Q: What does DFT-LDA give for CsRb4I5 (space group R-3m, No. 166)?
A: The computed largest energy gap near the Fermi level is 3.527 eV and the computed occupied-unoccupied gap is 3.527 eV.

Q: What does r²SCAN give for the (10-10) surface of EuHgPb (space group P63mc) (17.2 Å film)?
A: The computed band-gap energy is 0.0 eV.

Q: What does r²SCAN give for TaNbWMo (space group F-43m, No. 216)?
A: The a-axis lattice constant is 6.450 Å, the D_calc is 13.71 g/cm^3, the avg. NN distance rNN is 2.793 Å and the shortest interatomic distance is 2.793 Å.
Experiment gives TaNbWMo (bcc, Im-3m) a density of 13.7 g/cm³.

Task: estimate the DFT-LDA result for O substituting for Se in PdSe2 (space group Pa-3) (1 in 16) (remark: doubtful: it includes the strain energy of another functional's geometry).
Answer: substitutional energy -0.2 eV

Task: estimate the PET-OMat-S (machine-learned potential) result for Sc2CuGa2 (space group P4/mbm, No. 127).
Answer: lowest optical-branch frequency at the BZ center (negative for an imaginary mode) 37.77 cm^-1

Q: What does HSE give for substitutional Cl on the Te site (Cl_Te) (next to 4 Cd) in Cd3Hg2Te5 (space group Cm, No. 8) (on 1 of 15 sublattice sites)?
A: The computed largest energy gap near the Fermi level is 0.529 eV and the computed occupied-unoccupied gap is 0.000 eV.

Q: What does MACE-MPA-0 (machine-learned potential) give for SrCa2Nb3O9 (space group P-3m1)?
A: The volume per atom is 13 Å³ per atom.

Task: estimate the GGA-PBEsol result for substitutional Pb on the Sc site (Pb_Sc) in Li2YScSe4 (space group P2/m, No. 10) (on 1 of 4 sublattice sites).
Answer: substitutional energy 4.2 eV

Task: estimate the r²SCAN result for a neutral In vacancy (V_In) (site 2 of 6) in In6Al2P5As3 (space group P1, No. 1) (32 atoms per supercell).
Answer: average nearest-neighbor outward relaxation at the defect site -0.168 Å and maximum host-atom displacement Δr_max 0.313 Å

Task: estimate the HSE result for substitutional Si on the Al site (Si_Al) (site 1 of 2) in InGa5Al2As8 (space group R3m, No. 160) (on 1 of 6 sublattice sites).
Answer: computed largest energy gap near the Fermi level 0.927 eV and computed occupied-unoccupied gap 0.000 eV

Q: What does vdW-DF-cx give for a neutral Cd-on-Zn antisite defect (Cd_Zn) (site 1 of 2) in CdZn5O6 (space group P31m, No. 157) (36-atom cell, chemical potentials of the pure elements) (remark: doubtful: it includes the strain energy of another functional's geometry)?
A: The defect formation enthalpy ΔHf is 1.3 eV.

Q: What does r²SCAN give for a (11-20)-oriented KLuO2 surface (space group R-3m, No. 166) (film 10.1 angstroms in thickness)?
A: The IP is 3.7 eV.

Q: What does HSE give for Cs2I3BrF2 (space group I4mm, No. 107)?
A: The reciprocal of the direction-averaged inverse hole effective mass is 1.567 m₀ and the mixing enthalpy with respect to P4/mmm CsI2F and P4/mmm CsBr2F is -29.13 meV atom⁻¹.

Task: estimate the optB88-vdW+U result for U2SiGeO8 (space group C2, No. 5).
Answer: total spin moment per cell 8 Bohr magnetons and maximum atom-resolved spin moment 2.060 Bohr magnetons

Task: estimate the GGA-PBEsol result for the neutral B interstitial (B_i) in WPt6Ni (space group P4/mmm, No. 123) (32-atom cell, chemical potentials of the pure elements).
Answer: defect formation enthalpy ΔHf -0.2 eV

Task: estimate the r²SCAN0 result for substitutional K on the La site (K_La) in tetragonal LaVO4 (space group I41/amd, No. 141) (on 1 of 6 sublattice sites) (remark: doubtful).
Answer: total spin moment per cell 2 Bohr magnetons and maximum atom-resolved spin moment 0.524 Bohr magnetons

Q: What does GGA-PBEsol give for a (001)-oriented BiTeS surface (space group C2/m, No. 12) (film 16.9 angstroms in thickness)?
A: The E_vac − E_CBM is 4.2 eV.

Q: What does GGA-PBEsol give for a neutral Ga vacancy (site 2 of 2) in Zn3Ga2Ge3N8 (space group P-4) (32-atom cell) (remark: doubtful: the moment doesn't fit the electron count, so bands are partly filled on this k-mesh)?
A: The computed largest energy gap near the Fermi level is 1.277 eV and the computed occupied-unoccupied gap is 0.000 eV.

Q: What does HSE give for the (001) surface of CsZnBr3 (space group C2/m) (11.6 Å film)?
A: The IP is 7.2 eV.

Task: estimate the GGA-PBEsol result for Ta2Pt (space group I4/mcm, No. 140).
Answer: computed band-gap energy 0.0 eV

Task: estimate the SG4 result for La4InGa2 (space group R-3m, No. 166).
Answer: DOS near EF (about ±0.4 eV) 0.982 states/eV per atom

Task: estimate the DFT-LDA result for Zr3GeSi (space group C2/m).
Answer: DOS near EF (about ±0.4 eV) 0.719 states/eV per atom

Task: estimate the HSE result for the neutral B interstitial (B_i) in Zr4IrGa (space group I422, No. 97) (24 atoms per supercell).
Answer: DOS near EF (about ±0.4 eV) 0.754 states/eV per atom

Q: What does optB88-vdW give for substitutional S on the P site (S_P) in SrPdP (space group P63/mmc, No. 194) (on 1 of 8 sublattice sites) (remark: doubtful)?
A: The DOS near EF (about ±0.4 eV) is 0.509 states/eV per atom.

Q: What does r²SCAN+rVV10 give for the (001) surface of VCr3 (space group Cmcm) (8.1 Å film)?
A: The surface energy σ is 3.7 J/m².

Q: What does HSE give for a (010)-oriented NiPS surface (space group Pca21, No. 29) (film 11.0 angstroms in thickness)?
A: The work function is 5.2 eV.

Q: What does GAM give for a two-dimensional crystal of Zr2VS4Te2 (space group Cm, No. 8) (1-layer slab)?
A: The work function is 5.3 eV.

Q: What does HSE12s give for Cs2KI3 (space group P-3m1, No. 164)?
A: The average electron effective mass is 0.35 m₀.

Q: What does TM give for HfNiAuAl (space group P-3m1, No. 164)?
A: The DOS near EF (about ±0.2 eV) is 0.476 states/eV per atom.

Task: estimate the DFT-LDA result for a (100)-oriented TiVO4 surface (space group Pmma, No. 51) (film 7.6 angstroms in thickness).
Answer: work function 4.9 eV

Q: What does DD-PBE0 give for substitutional As on the B site (As_B) in c-BN (on 1 of 27 sublattice sites)?
A: The computed largest energy gap near the Fermi level is 4.207 eV.
In experiments on undoped BN (cubic, F-43m), the band gap is 6.4 eV.

Task: estimate the r²SCAN result for Te substituting for As (site 5 of 5) in In5Al3P3As5 (space group Pm) (1 in 10).
Answer: a-axis lattice constant 7.259 Å, unit-cell parameter b 4.170 Å, c-axis lattice parameter 13.65 Å, average of the 4 shortest interatomic distances from the doping site 2.798 Å and lattice volume change on a per-atom basis 2.435 %